DFT results

Calculations on HfK$_{2}$Se$_{4}$Sn (P2/m) ([100], [010] shear strain component = +1.12%) with DFT-PBEsol (remark: without LO-TO splitting) yield a highest-frequency Γ mode without LO–TO splitting of 181 1/cm.
Calculations on Ga$_{4}$In$_{2}$N$_{4}$PSb (Cm) with SOGGA yield a ΔE$_{f}$ of -0.16 eV/atom.
With MACE-MPA-0 (machine-learned potential), we obtain for FeCo2Mg4 (I4/mmm) a ΔE$_{f}$ of 0.27 eV/atom.
Calculations on NbPtTa$_{2}$ (P4/mmm) with vdW-DF-cx yield a V/N of 16.9 A^3/atom.
Calculations on CsK2RbAu2P2 (Pm) (biaxially strained by +2% in the (001) plane, cell otherwise fixed) with DFT-HSE06 yield a calculated bandgap energy of 1.50 eV.
Calculations on ordered W$_{0.75}$Mo$_{0.25}$S$_{0.75}$Se$_{1.25}$ (P3m1) (-1% equibiaxial strain in (0001)) with PET-OMAD-S+D3(BJ) (machine-learned potential) yield a lowest optical phonon frequency at Γ (imaginary shown as negative) of 22.35 1/cm.
With DFT-r2SCAN, we obtain for NiRuSc$_{2}$ (P4/mmm) (under 20 GPa pressure) a V/N of 14.2 A^3/atom.
Calculations on BiISr$_{2}$ (R$\bar{3}$m) with MS2 yield a calculated E$_{g}$^dir of 1.293 eV.
Calculations on AsCdSSc (R3m) with DFT-r2SCAN yield an electron effective mass of 0.26 mₑ.
With PET-OMat-S (machine-learned potential), we obtain for Fe$_{2}$NiPt$_{3}$ (C2/m) (remark: without LO-TO splitting) a highest-frequency Γ mode without LO–TO splitting of 226 1/cm.
Calculations on Zr3Pt3Ge2C (I-4m2) with DFT-HSE06 yield a calculated E$_{g}$^dir of 0.934 eV and a m$_{h}$* (harmonic average over directions) of 0.324 mₑ.
With DFT (LDA), we obtain for BaCu$_{2}$P$_{2}$Zn (P$\bar{3}$m1) an electronic DOS in a window of about ±0.2 eV centered on the Fermi energy of 0.101 states/eV per atom.
With SG4, we obtain for F$_{5}$InK$_{2}$ (P4/mmm) (remark: doubtful) a m$_{h}$* (harmonic average over directions) of 4.144 mₑ.
With HSE06+D3(BJ), we obtain for Mo$_{3}$S$_{5}$Te (Cm) a calculated bandgap energy of 1.03 eV.
Calculations on BaRh2Cd (R-3m) with HISS yield an electronic DOS in a window of about ±0.4 eV centered on the Fermi energy of 0.301 states/eV per atom.
With r2SCAN+D3(BJ), we obtain for BiRhCl6 (C2) an average Cl-site bond length (first coordination sphere) of 2.358 angstrom.